Formula, System, Functional, Remark, "Maximum energy climb along the path through desorption, from any state to a later one [eV]"
"surface-fluorinated α-Al2O3(0001), 10.2 F nm⁻²", "ligand transfer F* + AlCl(CH3)2 → CH3* + AlFCl(CH3), which hands CH3 to a top Al atom (originally bonded to 2 O and 2 F; already with 2 CH3 in place of as many F), in-plane supercell area: 1.37 nm2", RPBE//r2SCAN+rVV10, r2SCAN+rVV10 missed its lab check on barriers; a lower path may exist; other bonds change too; the barrier may be largely the molecule's release from another site; the product has a lower form; the starting surface has a lower form, 4.05